Relaxed structures from a DFT study of Cu substituting for Si at the coincidence interface of Si-terminated NiSi2(111) with N-terminated TiN(111)

They can include metastable forms and reference structures, such as a clean host or a free molecule. Learned potentials proposed many of the starting structures, and made any amorphous part.

A slab (CuN48Ni36Si71Ti36), relaxed in r2SCAN with the first 45 atoms held:
192
Lattice="9.52 3.2978 0 -7.616 6.5957 0 0 0 37.05" pbc="T T F"
Ti 0.306 1.656 12.431
Ti 2.287 3.661 12.417
Ti -0.454 4.377 12.404
Ti -3.348 4.911 12.533
Ti 3.202 8.759 12.548
Ti -2.504 2.222 12.554
Ti 5.094 3.204 12.62
Ti 4.212 5.913 12.556
Ti 1.45 6.527 12.563
Ti -1.447 7.036 12.591
Ti -4.405 7.54 12.559
Ti 0.417 9.352 12.62
N 1.895 2.041 13.598
N -0.888 2.814 13.59
N 1.159 4.834 13.589
N 6.697 3.858 13.659
N -1.688 5.34 13.724
N 0.177 7.631 13.656
N -2.803 8.081 13.655
N 0.099 0.089 13.759
N -3.789 3.319 13.809
N 3.753 4.257 13.755
N -4.71 5.871 13.808
N 3.059 7.093 13.819
Si -4.98 4.329 14.694
Si 1.004 1.163 14.906
Si -1.187 4.036 14.895
Si 2.369 4.491 14.895
Si 6.536 4.207 15.338
Si 0.58 7.601 15.334
Si -3.011 7.752 15.336
Ni -3.132 3.182 15.876
Ni -4.908 6.486 15.88
Ni 2.627 6.594 15.879
Ni 0.74 3.223 16.095
Ni 8.427 3.162 16.114
Ni 4.562 3.312 16.117
Ni -1.251 6.493 16.138
Si -1.142 2.089 16.631
Si 2.664 2.154 16.641
Si 0.696 5.419 16.644
Si -3.08 5.336 16.718
Si 4.481 5.473 16.72
Si -1.163 8.72 16.693
Si 2.723 8.744 16.725
N 1.996 2.124 6.501
N -0.874 2.677 6.5
N -3.728 3.229 6.519
N 6.744 3.775 6.528
N 3.9 4.328 6.516
N 1.041 4.886 6.5
N -1.82 5.434 6.512
N -4.672 5.974 6.518
N 2.944 7.082 6.52
N 0.085 7.636 6.526
N -2.762 8.175 6.526
N 1.986 9.821 6.516
Ti -1.184 1.029 7.331
Ti 3.579 2.681 7.33
Ti 0.721 3.23 7.297
Ti -2.134 3.782 7.318
Ti -4.992 4.33 7.335
Ti 5.485 4.878 7.342
Ti 2.626 5.426 7.323
Ti -0.233 5.98 7.326
Ti -3.09 6.533 7.337
Ti -5.947 7.078 7.322
Ti 1.67 8.173 7.342
Ti -1.183 8.726 7.362
N 0.393 1.575 8.839
N 2.318 3.772 8.839
N -0.547 4.34 8.835
N 5.162 3.218 8.886
N -3.403 4.881 8.879
N -6.265 5.43 8.883
N 7.048 5.429 8.867
N 4.211 5.973 8.883
N 1.366 6.543 8.866
N -1.489 7.083 8.881
N -4.349 7.61 8.865
N 0.394 9.285 8.885
Ti 1.992 2.112 9.978
Ti -0.881 2.685 9.974
Ti 3.898 4.327 10.013
Ti 1.054 4.89 9.973
Ti -1.818 5.434 9.998
Ti -4.673 5.966 10.036
Ti -7.534 6.525 10.014
Ti 5.786 6.53 10.035
Ti 2.951 7.086 10.043
Ti 6.732 3.783 10.066
Ti 0.102 7.642 10.061
Ti -2.767 8.16 10.06
N 0.719 3.228 11.178
N -2.138 3.797 11.239
N 2.64 5.42 11.249
N -5.958 7.066 11.249
N 3.586 2.629 11.268
N -4.992 4.328 11.297
N 8.289 4.347 11.269
N 5.463 4.866 11.301
N -0.192 6.013 11.258
N -3.068 6.52 11.29
N 1.669 8.198 11.3
N -1.183 8.73 11.346
Si -3.104 3.206 18.185
Si -4.941 6.487 18.19
Si 2.654 6.557 18.191
Si 0.744 3.217 18.309
Si 8.414 3.226 18.323
Si 4.52 3.266 18.323
Si -1.184 6.469 18.338
Ni -1.203 2.137 19.036
Ni 2.659 2.074 19.038
Ni 0.778 5.444 19.038
Ni -1.162 8.722 19.019
Ni -3.087 5.373 19.089
Ni 4.528 5.455 19.09
Ni 2.687 8.721 19.099
Si 0.731 1.039 19.802
Si -1.145 4.323 19.804
Si 2.643 4.301 19.796
Si 6.438 4.327 19.81
Si -3.057 7.593 19.804
Si 0.751 7.628 19.807
Si -4.971 4.317 19.862
Si -1.177 2.129 21.373
Si 2.657 2.103 21.369
Si -3.077 5.396 21.395
Si 0.754 5.416 21.368
Si 4.555 5.431 21.396
Si -1.161 8.717 21.365
Si 2.648 8.72 21.404
Ni 0.727 1.046 22.129
Ni -1.143 4.329 22.132
Ni 2.655 4.295 22.119
Ni 6.456 4.315 22.146
Ni -3.046 7.601 22.128
Ni 0.723 7.611 22.136
Ni -4.978 4.318 22.189
Si -3.041 3.216 22.923
Si 4.574 3.209 22.919
Si 8.362 3.225 22.922
Si -4.989 6.543 22.898
Si 2.629 6.503 22.901
Si 0.735 3.225 22.951
Si -1.166 6.49 22.971
Si -4.984 4.333 24.489
Si 2.669 4.309 24.465
Si -3.055 7.609 24.469
Si 0.7 7.573 24.477
Si 0.655 1.092 24.555
Si -1.149 4.253 24.557
Si 6.542 4.335 24.553
Ni 8.376 3.124 25.186
Ni -3.094 3.244 25.183
Ni 4.584 3.193 25.204
Ni 0.8 3.285 25.244
Ni 2.615 6.505 25.184
Ni -4.985 6.567 25.156
Ni -1.199 6.489 25.293
Si 4.543 5.402 25.903
Si 2.658 2.161 26.029
Si -3.104 5.401 26.046
Si -1.161 8.705 26.032
Si 2.675 8.69 25.992
Si 0.72 5.44 26.076
Ni -1.132 2.07 26.54
Si -4.975 6.572 27.417
Si -3.054 3.141 27.499
Si 8.401 3.175 27.497
Si 4.515 3.125 27.628
Si 0.632 3.218 27.616
Si 2.617 6.472 27.554
Si -1.274 6.588 27.723
Ni 4.526 5.359 28.08
Ni 2.558 2.206 28.304
Ni -3.171 5.279 28.315
Ni 2.8 8.601 28.274
Ni -1.087 8.817 28.3
Ni 0.679 5.443 28.369
Ni 0.443 1.083 28.543
Cu -3.106 7.594 28.952
Si -1.377 2.122 29.053
Si 2.65 4.373 29.092
Si 0.775 7.673 29.08
Si -1.224 4.482 29.172
Si 4.572 7.394 29.189
Si 6.099 4.233 29.375
Si -5.276 6.877 29.812
Si 1.97 9.534 30.34
Si 4.332 5.367 30.535

A slab (CuN48Ni36Si71Ti36), relaxed in r2SCAN with the first 45 atoms held:
192
Lattice="9.52 3.2978 0 -7.616 6.5957 0 0 0 37.05" pbc="T T F"
Ti 0.306 1.656 12.431
Ti 2.287 3.661 12.417
Ti -0.454 4.377 12.404
Ti -3.348 4.911 12.533
Ti 3.202 8.759 12.548
Ti -2.504 2.222 12.554
Ti 5.094 3.204 12.62
Ti 4.212 5.913 12.556
Ti 1.45 6.527 12.563
Ti -1.447 7.036 12.591
Ti -4.405 7.54 12.559
Ti 0.417 9.352 12.62
N 1.895 2.041 13.598
N -0.888 2.814 13.59
N 1.159 4.834 13.589
N 6.697 3.858 13.659
N -1.688 5.34 13.724
N 0.177 7.631 13.656
N -2.803 8.081 13.655
N 0.099 0.089 13.759
N -3.789 3.319 13.809
N 3.753 4.257 13.755
N -4.71 5.871 13.808
N 3.059 7.093 13.819
Si -4.98 4.329 14.694
Si 1.004 1.163 14.906
Si -1.187 4.036 14.895
Si 2.369 4.491 14.895
Si 6.536 4.207 15.338
Si 0.58 7.601 15.334
Si -3.011 7.752 15.336
Ni -3.132 3.182 15.876
Ni -4.908 6.486 15.88
Ni 2.627 6.594 15.879
Ni 0.74 3.223 16.095
Ni 8.427 3.162 16.114
Ni 4.562 3.312 16.117
Ni -1.251 6.493 16.138
Si -1.142 2.089 16.631
Si 2.664 2.154 16.641
Si 0.696 5.419 16.644
Si -3.08 5.336 16.718
Si 4.481 5.473 16.72
Si -1.163 8.72 16.693
Si 2.723 8.744 16.725
N 1.996 2.124 6.501
N -0.874 2.677 6.5
N -3.728 3.229 6.518
N 6.744 3.775 6.527
N 3.9 4.328 6.515
N 1.041 4.887 6.5
N -1.82 5.434 6.511
N -4.672 5.974 6.518
N 2.944 7.082 6.52
N 0.085 7.636 6.526
N -2.762 8.175 6.526
N 1.986 9.821 6.516
Ti -1.184 1.029 7.33
Ti 3.578 2.682 7.33
Ti 0.721 3.23 7.297
Ti -2.134 3.782 7.318
Ti -4.992 4.33 7.335
Ti 5.485 4.878 7.342
Ti 2.626 5.426 7.322
Ti -0.233 5.98 7.325
Ti -3.09 6.533 7.337
Ti -5.947 7.078 7.322
Ti 1.67 8.173 7.342
Ti -1.184 8.726 7.361
N 0.393 1.575 8.838
N 2.318 3.772 8.838
N -0.547 4.34 8.834
N 5.162 3.219 8.885
N -3.403 4.881 8.878
N -6.265 5.43 8.883
N 7.048 5.429 8.867
N 4.211 5.973 8.883
N 1.366 6.543 8.866
N -1.489 7.083 8.881
N -4.349 7.61 8.865
N 0.394 9.285 8.885
Ti 1.992 2.112 9.978
Ti -0.881 2.685 9.973
Ti 3.898 4.327 10.013
Ti 1.054 4.89 9.973
Ti -1.818 5.434 9.998
Ti -4.673 5.966 10.036
Ti -7.534 6.525 10.013
Ti 5.786 6.53 10.035
Ti 2.951 7.086 10.043
Ti 6.732 3.783 10.066
Ti 0.102 7.642 10.061
Ti -2.766 8.16 10.06
N 0.719 3.228 11.178
N -2.138 3.798 11.239
N 2.64 5.42 11.249
N -5.958 7.066 11.249
N 3.586 2.629 11.268
N -4.992 4.328 11.297
N 8.289 4.347 11.269
N 5.463 4.866 11.301
N -0.192 6.013 11.258
N -3.068 6.52 11.29
N 1.669 8.198 11.3
N -1.183 8.73 11.346
Si -3.103 3.209 18.184
Si -4.944 6.491 18.191
Si 2.653 6.557 18.19
Si 0.742 3.219 18.31
Si 8.409 3.227 18.322
Si 4.518 3.27 18.325
Si -1.19 6.473 18.338
Ni -1.204 2.137 19.035
Ni 2.655 2.079 19.044
Ni 0.77 5.446 19.031
Ni -1.166 8.725 19.027
Ni -3.091 5.376 19.087
Ni 4.531 5.462 19.089
Ni 2.683 8.721 19.091
Si 0.728 1.035 19.802
Si -1.152 4.325 19.8
Si 2.641 4.311 19.785
Si 6.436 4.33 19.815
Si -3.063 7.594 19.808
Si 0.75 7.63 19.805
Si -4.977 4.325 19.865
Si -1.177 2.129 21.373
Si 2.651 2.112 21.376
Si -3.089 5.402 21.396
Si 0.744 5.422 21.361
Si 4.559 5.444 21.396
Si -1.165 8.72 21.375
Si 2.644 8.719 21.396
Ni 0.724 1.034 22.129
Ni -1.157 4.329 22.125
Ni 2.652 4.32 22.1
Ni -3.058 7.601 22.132
Ni 0.726 7.61 22.131
Ni -4.986 4.33 22.191
Ni 6.461 4.322 22.155
Si -3.057 3.224 22.922
Si 0.738 3.225 22.906
Si 4.565 3.222 22.897
Si 8.358 3.217 22.934
Si -4.999 6.546 22.935
Si 2.63 6.519 22.924
Si -1.164 6.493 22.957
Si 2.665 4.346 24.445
Si -5.004 4.362 24.501
Si -3.061 7.616 24.468
Si 0.716 7.574 24.478
Si 0.64 1.075 24.562
Si -1.164 4.255 24.551
Si 6.552 4.364 24.573
Ni 8.36 3.1 25.204
Ni 4.565 3.217 25.163
Ni -3.126 3.277 25.177
Ni 0.802 3.288 25.163
Ni 2.625 6.534 25.228
Ni -4.987 6.575 25.216
Ni -1.184 6.496 25.268
Si 4.535 5.416 25.933
Si 2.64 2.173 26.015
Si -3.088 5.431 26.032
Si -1.196 8.713 26.013
Si 0.741 5.437 26.051
Si 2.661 8.719 26.077
Ni -1.185 2.081 26.378
Si 8.293 3.123 27.541
Si -3.058 3.235 27.478
Si 0.626 3.231 27.471
Si 4.465 3.229 27.519
Si -4.898 6.605 27.537
Si -1.131 6.572 27.686
Si 2.627 6.56 27.674
Ni 4.547 5.395 28.126
Ni 0.347 1.187 28.233
Ni 2.601 2.194 28.305
Ni 6.309 2.224 28.282
Ni 0.76 5.282 28.317
Ni -3.067 5.426 28.304
Ni 2.874 8.752 28.378
Cu 0.748 7.641 28.707
Si -1.416 2.183 28.915
Si 4.633 7.505 29.14
Si 2.688 4.368 29.233
Si -1.173 4.521 29.181
Si -3.065 7.63 29.166
Si 6.137 4.224 29.398
Si 1.57 0.552 29.88
Si 4.437 5.481 30.544
Si 3.13 2.102 30.737

A slab (CuN48Ni36Si71Ti36), relaxed in r2SCAN with the first 45 atoms held:
192
Lattice="9.52 3.2978 0 -7.616 6.5957 0 0 0 37.05" pbc="T T F"
Ti 0.306 1.656 12.431
Ti 2.287 3.661 12.417
Ti -0.454 4.377 12.404
Ti -3.348 4.911 12.533
Ti 3.202 8.759 12.548
Ti -2.504 2.222 12.554
Ti 5.094 3.204 12.62
Ti 4.212 5.913 12.556
Ti 1.45 6.527 12.563
Ti -1.447 7.036 12.591
Ti -4.405 7.54 12.559
Ti 0.417 9.352 12.62
N 1.895 2.041 13.598
N -0.888 2.814 13.59
N 1.159 4.834 13.589
N 6.697 3.858 13.659
N -1.688 5.34 13.724
N 0.177 7.631 13.656
N -2.803 8.081 13.655
N 0.099 0.089 13.759
N -3.789 3.319 13.809
N 3.753 4.257 13.755
N -4.71 5.871 13.808
N 3.059 7.093 13.819
Si -4.98 4.329 14.694
Si 1.004 1.163 14.906
Si -1.187 4.036 14.895
Si 2.369 4.491 14.895
Si 6.536 4.207 15.338
Si 0.58 7.601 15.334
Si -3.011 7.752 15.336
Ni -3.132 3.182 15.876
Ni -4.908 6.486 15.88
Ni 2.627 6.594 15.879
Ni 0.74 3.223 16.095
Ni 8.427 3.162 16.114
Ni 4.562 3.312 16.117
Ni -1.251 6.493 16.138
Si -1.142 2.089 16.631
Si 2.664 2.154 16.641
Si 0.696 5.419 16.644
Si -3.08 5.336 16.718
Si 4.481 5.473 16.72
Si -1.163 8.72 16.693
Si 2.723 8.744 16.725
N 1.996 2.124 6.501
N -0.874 2.677 6.5
N -3.728 3.228 6.519
N 6.744 3.774 6.528
N 3.9 4.327 6.516
N 1.041 4.886 6.5
N -1.819 5.434 6.512
N -4.672 5.974 6.518
N 2.944 7.082 6.52
N 0.085 7.636 6.527
N -2.762 8.175 6.526
N 1.986 9.821 6.516
Ti -1.184 1.028 7.331
Ti 3.579 2.681 7.33
Ti 0.721 3.23 7.297
Ti -2.134 3.782 7.318
Ti -4.991 4.329 7.335
Ti 5.485 4.878 7.343
Ti 2.627 5.426 7.323
Ti -0.233 5.98 7.326
Ti -3.09 6.533 7.337
Ti -5.946 7.078 7.322
Ti 1.67 8.173 7.343
Ti -1.183 8.726 7.362
N 0.393 1.575 8.839
N 2.318 3.772 8.839
N -0.547 4.34 8.835
N 5.162 3.218 8.886
N -3.403 4.881 8.879
N -6.265 5.429 8.883
N 7.048 5.429 8.867
N 4.211 5.973 8.883
N 1.366 6.543 8.866
N -1.489 7.083 8.881
N -4.349 7.61 8.866
N 0.394 9.285 8.886
Ti 1.992 2.112 9.978
Ti -0.881 2.685 9.973
Ti 3.898 4.326 10.014
Ti 1.054 4.89 9.973
Ti -1.818 5.434 9.998
Ti -4.673 5.966 10.036
Ti -7.534 6.525 10.014
Ti 5.786 6.53 10.035
Ti 2.951 7.086 10.043
Ti 6.732 3.783 10.067
Ti 0.102 7.642 10.062
Ti -2.766 8.16 10.06
N 0.719 3.228 11.178
N -2.138 3.797 11.239
N 2.64 5.42 11.249
N -5.958 7.066 11.249
N 3.586 2.629 11.268
N -4.992 4.328 11.297
N 8.289 4.347 11.269
N 5.463 4.866 11.301
N -0.192 6.013 11.259
N -3.068 6.52 11.29
N 1.669 8.198 11.301
N -1.183 8.73 11.346
Si -3.105 3.207 18.184
Si -4.942 6.487 18.19
Si 2.652 6.557 18.192
Si 0.744 3.22 18.308
Si 8.411 3.228 18.322
Si 4.516 3.264 18.324
Si -1.184 6.471 18.339
Ni -1.2 2.142 19.032
Ni 2.652 2.073 19.041
Ni 0.774 5.444 19.041
Ni -1.164 8.725 19.021
Ni -3.087 5.374 19.087
Ni 4.527 5.454 19.085
Ni 2.684 8.723 19.095
Si 0.725 1.037 19.806
Si -1.149 4.324 19.81
Si 2.641 4.303 19.793
Si 6.441 4.333 19.805
Si -3.06 7.595 19.802
Si 0.749 7.63 19.806
Si -4.974 4.319 19.857
Si -1.17 2.137 21.37
Si 2.647 2.103 21.372
Si -3.081 5.4 21.395
Si 0.749 5.42 21.371
Si 4.557 5.435 21.391
Si -1.162 8.726 21.367
Si 2.643 8.72 21.4
Ni 0.719 1.036 22.138
Ni -1.15 4.331 22.145
Ni 2.655 4.3 22.116
Ni 6.47 4.332 22.135
Ni -3.054 7.606 22.123
Ni 0.72 7.616 22.133
Ni -4.981 4.319 22.179
Si -3.053 3.224 22.937
Si 0.733 3.22 22.937
Si 4.588 3.223 22.892
Si 8.354 3.225 22.948
Si -4.993 6.54 22.903
Si 2.627 6.512 22.899
Si -1.169 6.499 22.965
Si -5.004 4.349 24.483
Si 2.672 4.322 24.454
Si -3.063 7.622 24.456
Si 0.699 7.589 24.472
Si 0.632 1.087 24.573
Si -1.165 4.254 24.575
Si 6.558 4.376 24.551
Ni 8.352 3.128 25.232
Ni 4.617 3.225 25.159
Ni -3.129 3.275 25.208
Ni 0.797 3.283 25.22
Ni 2.609 6.517 25.183
Ni -5.003 6.569 25.168
Ni -1.209 6.507 25.282
Si 2.689 2.17 25.946
Si 4.523 5.421 25.935
Si -3.135 5.435 26.049
Si 0.725 5.436 26.037
Si 2.646 8.69 26.023
Si -1.16 8.717 26.069
Ni -1.162 2.102 26.512
Si -3.053 3.204 27.528
Si 4.603 3.229 27.509
Si -5.055 6.606 27.454
Si 0.678 3.191 27.563
Si 8.412 3.219 27.586
Si 2.617 6.483 27.569
Si -1.198 6.561 27.637
Ni 4.527 5.397 28.14
Ni 2.77 2.206 28.18
Ni -3.143 5.422 28.343
Ni 0.697 5.392 28.329
Ni 2.689 8.616 28.295
Ni -1.146 8.762 28.393
Ni 0.599 1.161 28.608
Si -1.32 2.11 29.003
Si 0.769 7.608 29.028
Si -1.221 4.457 29.101
Si -3.031 7.658 29.084
Si 4.509 7.478 29.229
Si 2.582 4.319 29.31
Si 6.139 4.261 29.386
Cu -5.004 6.583 29.774
Si 1.732 2.172 30.303
Si 4.377 5.41 30.569

A slab (CuN48Ni36Si71Ti36), relaxed in r2SCAN with the first 45 atoms held:
192
Lattice="9.52 3.2978 0 -7.616 6.5957 0 0 0 37.05" pbc="T T F"
Ti 0.306 1.656 12.431
Ti 2.287 3.661 12.417
Ti -0.454 4.377 12.404
Ti -3.348 4.911 12.533
Ti 3.202 8.759 12.548
Ti -2.504 2.222 12.554
Ti 5.094 3.204 12.62
Ti 4.212 5.913 12.556
Ti 1.45 6.527 12.563
Ti -1.447 7.036 12.591
Ti -4.405 7.54 12.559
Ti 0.417 9.352 12.62
N 1.895 2.041 13.598
N -0.888 2.814 13.59
N 1.159 4.834 13.589
N 6.697 3.858 13.659
N -1.688 5.34 13.724
N 0.177 7.631 13.656
N -2.803 8.081 13.655
N 0.099 0.089 13.759
N -3.789 3.319 13.809
N 3.753 4.257 13.755
N -4.71 5.871 13.808
N 3.059 7.093 13.819
Si -4.98 4.329 14.694
Si 1.004 1.163 14.906
Si -1.187 4.036 14.895
Si 2.369 4.491 14.895
Si 6.536 4.207 15.338
Si 0.58 7.601 15.334
Si -3.011 7.752 15.336
Ni -3.132 3.182 15.876
Ni -4.908 6.486 15.88
Ni 2.627 6.594 15.879
Ni 0.74 3.223 16.095
Ni 8.427 3.162 16.114
Ni 4.562 3.312 16.117
Ni -1.251 6.493 16.138
Si -1.142 2.089 16.631
Si 2.664 2.154 16.641
Si 0.696 5.419 16.644
Si -3.08 5.336 16.718
Si 4.481 5.473 16.72
Si -1.163 8.72 16.693
Si 2.723 8.744 16.725
N 1.996 2.124 6.501
N -0.874 2.677 6.5
N -3.728 3.229 6.519
N 6.744 3.774 6.528
N 3.9 4.328 6.516
N 1.041 4.886 6.5
N -1.82 5.434 6.512
N -4.672 5.974 6.518
N 2.944 7.082 6.52
N 0.085 7.636 6.526
N -2.762 8.175 6.526
N 1.986 9.821 6.516
Ti -1.184 1.028 7.33
Ti 3.579 2.681 7.33
Ti 0.721 3.23 7.297
Ti -2.134 3.782 7.318
Ti -4.991 4.329 7.335
Ti 5.485 4.878 7.342
Ti 2.627 5.426 7.322
Ti -0.233 5.98 7.326
Ti -3.09 6.533 7.337
Ti -5.946 7.078 7.322
Ti 1.67 8.173 7.342
Ti -1.183 8.726 7.362
N 0.393 1.575 8.839
N 2.318 3.772 8.839
N -0.547 4.34 8.835
N 5.162 3.218 8.886
N -3.403 4.881 8.879
N -6.265 5.43 8.883
N 7.048 5.429 8.867
N 4.211 5.973 8.883
N 1.366 6.543 8.866
N -1.489 7.083 8.881
N -4.349 7.61 8.865
N 0.394 9.285 8.886
Ti 1.992 2.112 9.978
Ti -0.881 2.685 9.973
Ti 3.898 4.327 10.013
Ti 1.054 4.89 9.973
Ti -1.818 5.434 9.998
Ti -4.673 5.966 10.036
Ti -7.534 6.525 10.014
Ti 5.785 6.53 10.035
Ti 2.951 7.086 10.043
Ti 6.732 3.783 10.066
Ti 0.102 7.642 10.061
Ti -2.767 8.16 10.06
N 0.719 3.228 11.178
N -2.138 3.797 11.239
N 2.64 5.42 11.249
N -5.958 7.066 11.249
N 3.586 2.629 11.268
N -4.992 4.328 11.297
N 8.289 4.347 11.269
N 5.463 4.866 11.301
N -0.192 6.013 11.259
N -3.068 6.52 11.29
N 1.669 8.198 11.3
N -1.183 8.73 11.346
Si -3.101 3.208 18.184
Si -4.944 6.488 18.187
Si 2.654 6.557 18.19
Si 0.744 3.218 18.309
Si 8.411 3.226 18.323
Si 4.518 3.271 18.325
Si -1.189 6.475 18.339
Ni -1.199 2.136 19.037
Ni 2.655 2.071 19.037
Ni 0.773 5.448 19.03
Ni -1.167 8.727 19.028
Ni -3.093 5.377 19.084
Ni 4.533 5.465 19.092
Ni 2.685 8.718 19.095
Si 0.731 1.031 19.805
Si -1.152 4.327 19.793
Si 2.644 4.304 19.777
Si 6.439 4.333 19.816
Si -3.063 7.593 19.811
Si 0.749 7.631 19.805
Si -4.974 4.327 19.875
Si -1.173 2.13 21.374
Si 2.653 2.095 21.37
Si -3.088 5.405 21.393
Si 0.751 5.422 21.357
Si 4.559 5.446 21.399
Si -1.166 8.726 21.376
Si 2.647 8.718 21.402
Ni 0.725 1.028 22.137
Ni -1.154 4.338 22.11
Ni 2.657 4.297 22.085
Ni -3.056 7.601 22.14
Ni 0.722 7.615 22.133
Ni -4.982 4.337 22.212
Ni 6.46 4.332 22.157
Si -3.046 3.231 22.933
Si 0.731 3.224 22.895
Si 4.572 3.217 22.905
Si 8.354 3.223 22.936
Si 2.626 6.498 22.888
Si -1.167 6.495 22.962
Si -4.995 6.554 22.96
Si 2.67 4.295 24.423
Si -1.166 4.27 24.523
Si -4.997 4.359 24.517
Si -3.062 7.613 24.484
Si 0.713 7.576 24.472
Si 0.655 1.061 24.567
Si 6.557 4.373 24.573
Ni 8.36 3.113 25.212
Ni 4.589 3.212 25.181
Ni -3.106 3.287 25.202
Ni 0.784 3.269 25.153
Ni 2.608 6.471 25.164
Ni -1.187 6.495 25.278
Ni -4.983 6.585 25.263
Si 4.541 5.417 25.909
Si 2.659 2.181 26.035
Si -1.172 8.71 26.034
Si 2.666 8.671 25.973
Si -3.115 5.448 26.08
Si 0.722 5.41 26.051
Ni -1.18 2.06 26.501
Si 0.652 3.139 27.406
Si -3.006 3.248 27.521
Si 4.531 3.247 27.537
Si 2.612 6.442 27.535
Si 8.408 3.18 27.552
Si -1.208 6.574 27.635
Si -5.059 6.632 27.695
Ni 4.581 5.444 28.108
Ni 2.72 8.55 28.208
Ni 2.651 2.279 28.318
Ni -1.188 8.779 28.327
Ni 0.685 5.407 28.356
Ni -3.118 5.469 28.373
Ni 0.536 1.014 28.696
Si -1.343 2.098 28.971
Si -3.122 7.706 29.042
Si 4.582 7.534 29.138
Si 0.719 7.631 29.09
Si -1.269 4.524 29.209
Si 2.743 4.457 29.218
Si 6.138 4.272 29.39
Cu 0.719 3.289 29.703
Si 2.035 9.299 30.269
Si 4.441 5.514 30.556
